| compound | space group | case | theory | remark | result | observed |
|---|---|---|---|---|---|---|
| triclinic AgHg$_2$I$_5$ | P1, #1 | neutral I interstitial (I$_{i}$), 32-atom cell | DSH | - | computed widest gap near the Fermi level 1.609 eV; net spin moment of the cell 1 μB; largest spin moment on one atom 0.283 μB | - |
| monoclinic Cd$_5$S$_4$SeTeZn | Pm, #6 | - | r2SCAN | - | mean electron effective mass 0.13 m_e | - |
| tetragonal CoY$_2$Zn | P4/mmm, #123 | (110) slab, 9.6 Å film | LDA | - | net magnetic moment 0.00 μB/atom | - |
| triclinic ordered Ta$_{1.5}$Nb$_{0.5}$O$_3$ | P-1, #2 | - | r2SCAN | - | hole mass (harmonic mean over directions) 1.421 m_e; energy of mixing from Nb2O3 and Ta2O3 in the R-3 structure -18.38 meV/atom | - |
| orthorhombic ordered Rb$_{0.5}$Na$_{2.5}$As | Immm, #71 | (010) slab, 4.5 Å film | r2SCAN | - | electron affinity 1.99 eV | - |
| 2H-tungsten disulphide | P6$_3$/mmc, #194 | W-site Zn (ZnW), 1 in 8 | rev-vdW-DF2 | doubtful | net spin moment of the cell 0.256 μB; largest spin moment on one atom 0.027 μB | - |
| orthorhombic AsGa$_5$In$_3$P$_7$ | Pmm2, #25 | Ga-site Pb (PbGa) (site 4 of 5), 1 in 10 | rev-vdW-DF2 | doubtful: it includes the strain energy of another functional's geometry | substitution energy 1.77 eV | - |
| monoclinic Ag$_3$Au$_2$Zn$_6$ | C2/m, #12 | (100) slab, 6.2 Å film | r2SCAN+SOC | doubtful: it includes the strain energy of another functional's geometry | surface energy 0.77 J/m2 | - |
| orthorhombic Al$_2$BGa$_2$N$_5$ | Imm2, #44 | N-site Si (SiN) (site 1 of 5), 10% Si | HSE06 | - | computed gap between filled and empty levels 0.000 eV | - |
| monoclinic KMnCl$_3$ (potassium manganese chloride) | P2$_1$/m, #11 | - | r2SCAN | not the ground state | largest spin moment on one atom 4.441 μB | KMnCl3 (α, Pnma): ordered moment = 4.6 μB (for Mn) |
| rhombohedral Cu$_2$Ni$_3$Ru$_2$ | R-3m, #166 | - | r2SCAN | - | lattice constant a 2.593 Å; lattice constant c 43.12 Å; density 10.03 g/cm³; mean distance to the nearest neighbour 2.495 Å; shortest distance between two atoms 2.439 Å | - |
| orthorhombic GaPd$_2$Y | Pnma, #62 | - | r2SCAN+D3(BJ)-ATM | - | computed band gap 0.00 eV | - |